Computed values

Task: estimate the PBEsol on rescaled r2SCAN geometries result for a freestanding 0.78-nm-thick (001)-oriented thin film of MoSi₂ (I4/mmm, tetragonal) (atomic layers: 6, termination: Si on Mo (both surfaces), as-cut outer layer spacing: 1.29 Å, adsorbate: O (ordered, top surface), coverage: 9.7 atoms/nm²) (remark: this method missed its lab check on elements' work functions; partly reconstructed from the ideal cut).
Answer: mean work function φ (upper and lower surfaces) 4.78 eV

Task: estimate the rev-vdW-DF2//r2SCAN+rVV10 result for the clean Pt(111) surface after uptake of 7.5 O atoms/nm² (in-plane supercell area: 0.80 nm2) (remark: a rebuilt layer, which a real surface needn't reach; r2SCAN+rVV10 missed its lab check on level shifts; r2SCAN+rVV10's magnetism here may be an artefact).
Answer: work function Φ 6.32 eV and work function change upon surface modification 0.39 eV

Task: estimate the r2SCAN result for a freestanding 1.84-nm-thick (111)-oriented thin film of CoSi₂ (Fm3̄m, cubic) (18 atomic layers thick, Si surface and Co subsurface layers on each side, 0.77 Å apart before relaxation) (remark: this method missed its lab check on elements' work functions).
Answer: work function Φ 5.22 eV

Q: What does r2SCAN+rVV10 give for pseudomorphic Os on Al(110) (3 monolayers) (remark: the first layer mixes with or tears the substrate; a form with a torn or sheared substrate is lower)?
A: The Φ is 4.39 eV, the nearest-neighbor distance from the first layer to substrate Al is 2.59 angstrom, the absolute Hirshfeld spin moment per atom of the top layer is 0.00 μB and the top-layer d-band centroid relative to the Fermi energy is -1.76 eV.

Q: What does rev-vdW-DF2 give for NH₃ adsorbed on Rh(111) (periodic surface cell of 1.01 square nanometres) (remark: at best metastable in rev-vdW-DF2)?
A: The φ (coverage 7.9 nm⁻²) is 2.38 eV and the Bader net charge per adsorbed species (mean) at 7.9/nm² is 0.00 e.

Q: What does RPBE on rescaled r2SCAN geometries give for a freestanding 1.71-nm-thick (100)-oriented thin film of PtAl (P2₁3, cubic) (14-atomic-layer slab, Al/Pt termination on both sides, each cut 0.92 Å above the adjacent Al/Pt layer) (remark: this method missed its lab check on elements' work functions)?
A: The work function Φ is 4.33 eV.

Q: What does rev-vdW-DF2 give for CO* on Al-terminated θ-CuAl₂(001) (periodic surface cell of 1.46 square nanometres) (remark: the surface itself rearranges; lies above a mixture of thinner and denser layers in rev-vdW-DF2)?
A: The φ (coverage 2.7 nm⁻²) is 4.24 eV, the Bader net charge per adsorbed species (mean) at 2.7/nm² is -2.61 e, the φ (coverage 9.6 nm⁻²) is 4.10 eV, the φ (coverage 16.4 nm⁻²) is 5.74 eV and the Bader net charge per adsorbed species (mean) at 16.4/nm² is -1.34 e.

Task: estimate the r2SCAN+rVV10 result for an inhibitor layer of butanethiol (bound by BuSH → C4H9S* + ½ H2) on clean Cu(110) surface (inhibitor coverage 0.9 nm⁻² (molecules), 1.08 nm² cell).
Answer: work function Φ 4.06 eV

Q: What does r2SCAN+rVV10 give for epitaxial V strained to the in-plane lattice of Fe(100) (θ = 2 ML)?
A: The Φ is 3.60 eV, the nearest-neighbor distance from the first layer to substrate Fe is 2.46 angstrom, the QTAIM (Bader) charge per atom of the first layer is 0.37 e, the absolute Hirshfeld spin moment per atom of the top layer is 1.92 μB and the top-layer d-band centroid relative to the Fermi energy is 0.80 eV.

Q: What does r2SCAN+rVV10 give for an inhibitor layer of pentanenitrile (bound by BuCN → C5H8N* + ½ H2) on clean W(110) surface (inhibitor coverage 0.7 nm⁻² (molecules), 1.48 nm² cell)?
A: The work function Φ is 4.23 eV.

Q: What does RPBE//r2SCAN+rVV10 give for the clean Al(111) surface after uptake of 1.2 N atoms/nm² (in-plane supercell area: 0.83 nm2) (remark: a rebuilt layer, which a real surface needn't reach; r2SCAN+rVV10 missed its lab check on level shifts)?
A: The work function Φ is 3.89 eV and the work function change upon surface modification is -0.13 eV.

Task: estimate the rev-vdW-DF2 result for CHC adsorbed on Al/Sc-terminated Al₃Sc(111) (periodic surface cell of 1.16 square nanometres) (remark: the surface itself rearranges; may be far too high, as forms that rebuild the surface were set aside).
Answer: φ (coverage 10.3 nm⁻²) 3.58 eV

Q: What does r2SCAN+rVV10 give for pseudomorphic Ni on graphene (θ = 3 ML)?
A: The Φ is 4.90 eV, the nearest-neighbor distance from the first layer to substrate C is 3.15 angstrom, the QTAIM (Bader) charge per atom of the first layer is -0.03 e, the absolute Hirshfeld spin moment per atom of the top layer is 0.78 μB and the top-layer d-band centroid relative to the Fermi energy is -1.89 eV.

Q: What does r2SCAN+rVV10 give for epitaxial Os strained to the in-plane lattice of Fe(100) (θ = 2 ML)?
A: The Φ is 5.30 eV, the nearest-neighbor distance from the first layer to substrate Fe is 2.63 angstrom, the QTAIM (Bader) charge per atom of the first layer is -0.26 e, the absolute Hirshfeld spin moment per atom of the top layer is 0.71 μB and the top-layer d-band centroid relative to the Fermi energy is -1.54 eV.

Task: estimate the r2SCAN+rVV10 result for an inhibitor layer of butylphosphonic acid (bound by BuPO3H2 → PC4H10O3* + ½ H2) on clean Ru(0001) surface (inhibitor coverage 0.6 nm⁻² (molecules), 1.57 nm² cell).
Answer: work function Φ 4.34 eV

Q: What does rev-vdW-DF2 give for Cp adsorbates on TaSi₂(101̄2) with Si termination (periodic surface cell of 2.04 square nanometres)?
A: The φ (coverage 2.0 nm⁻²) is 4.11 eV, the Bader net charge per adsorbed species (mean) at 2.0/nm² is -0.64 e, the φ (coverage 2.9 nm⁻²) is 4.04 eV, the Bader net charge per adsorbed species (mean) at 2.9/nm² is -0.73 e, the φ (coverage 3.4 nm⁻²) is 4.12 eV and the Bader net charge per adsorbed species (mean) at 3.4/nm² is -0.63 e.